First-principles data

Formula; Space group; System; Theory; Remark; Incompressibility [GPa]; measured
PdCuTe4; P2/m; -; GGA-PBEsol; -; 71; -
Mg2Au4AlGa; P-6m2; 2 + 2 superlattice; PET-OMAD-S (machine-learned potential); -; 103; -
CoVSi2; P4/nmm, tetragonal; -; PET-OMat-S (machine-learned potential); -; 168; -
CuSrBaO3; Pmmn, orthorhombic; m/n superlattice, m = 2, n = 2; MACE-MPA-0 (machine-learned potential); -; 89; -
Sn2Ni2SrBa; Cm, monoclinic; m/n superlattice, m = 1, n = 1; SevenNet-0 (machine-learned potential); -; 33; -
RbHSO3; P-1; -; MACE-MPA-0+D3(BJ) (machine-learned potential); -; 22; -
RhCsS2; R-3m, rhombohedral; -; PET-OMat-S (machine-learned potential); -; 60; -
SrLiSbTe3; P21/m; -; PET-OMAD-S (machine-learned potential); -; 31; -
BaCuSb; P63/mmc; -; GGA-PBEsol; -; 50; -
RhMn3Ti2Zr2; P4/mmm, tetragonal; m/n superlattice, m = 4, n = 4; PET-OMat-S (machine-learned potential); doubtful: it relaxed to a cell whose proportions differ from the given one's by over 8%; 148; -
W2CoNi; I4/mmm; -; GGA-PBEsol; -; 287; -
Cu4PbCaO6; P2_1/m, monoclinic; m/n superlattice, m = 2, n = 2; GGA-PBEsol; -; 68; -
rock-salt SrO; -; -; GGA-PBEsol; -; 94; bulk modulus 88 GPa (rocksalt, adiabatic)
ScLuNAs; P2_1/m, monoclinic; m/n superlattice, m = 2, n = 2; PET-OMat-S (machine-learned potential); -; 117; -
PtCo3; Pm-3m; -; EAM (force field); -; 193; -
IrAlTa3Zr3; R32, rhombohedral; m/n superlattice, m = 2, n = 2; MACE-MPA-0 (machine-learned potential); -; 152; -